Computed values

Formula, Space group, Theory, Shear modulus μ [GPa], Young's modulus [GPa], experiment
Pb4As3, R-3m, r2SCAN+rVV10, 23, 59, -
MgNi2O4, I4_1/amd, r2SCAN+U, 64, 171, -
Nb2CAs MAX phase, P63/mmc, r2SCAN+rVV10, 134, 333, -
FePt8, I4/mmm, DFT (r2SCAN), 87, 236, -
Mg2ZnAs2, P3m1, DFT (r2SCAN), 30, 78, -
LaSc4Cu5, P4/mmm, DFT (r2SCAN), 39, 101, -
La2ScSi2, P4/mbm, r2SCAN+rVV10, 49, 120, -
Mn5Si3-type Zr5Si3, P6_3/mcm, DFT (r2SCAN), 89, 218, Young's modulus = 220 GPa
Ta8Fe, I4/mmm, DFT (r2SCAN), 51, 142, -
double perovskite La2ZnIrO6, -, DFT (r2SCAN), 50, 136, -
Ta2N, P-31m, r2SCAN+rVV10, 165, 421, "Ta2N (P63/mmc): Young's modulus = 350 GPa (as-sputtered, less dense than annealed film, on sapphire, nanoindentation)"
CaGeSe2, R-3m, r2SCAN+rVV10, 38, 94, -
8H-Ba2CrTaO6, -, DFT (r2SCAN), 94, 235, -
zircon-type TbCrO4, -, r2SCAN+U, 50, 135, -
NaBi5Ta4O18, Cm, DFT (r2SCAN), 62, 146, -
Co3Ir5, C2/c, DFT (r2SCAN), 137, 356, -
Na2AgP, Cmcm, DFT (r2SCAN), 19, 48, -
Ni9In3H2, P-3m1, DFT (r2SCAN), 74, 196, -
Sb3TeSe2, P-3m1, r2SCAN+rVV10, 21, 52, -
GaGeSb, P-3m1, r2SCAN+rVV10, 36, 90, -
2H-CuAlO2, -, r2SCAN+U+rVV10, 84, 219, -
Y5CuPb3, P6_3/mcm, DFT (r2SCAN), 39, 96, -
Cd4TeSeS2, I-42m, DFT (r2SCAN), 16, 42, -
ScNbGe, P4/nmm, DFT (r2SCAN), 45, 120, -
Sr3Cu2Si3, Amm2, DFT (r2SCAN), 21, 53, -
CeHf3N4, R-3m, DFT (r2SCAN), 162, 397, -
IrPt, R-3m, r2SCAN+D4, 126, 336, -
Ca2Pt7HgP3, I-4m2, DFT (r2SCAN), 47, 128, -
Ag6IrF12, R-3, DFT (r2SCAN), 10, 28, -
Mn2Ga3, P4_132, DFT (r2SCAN), 44, 108, -
AgBSe2, C2, r2SCAN+rVV10, 17, 48, -
NbNiSi2, Pnma, DFT (r2SCAN), 71, 187, -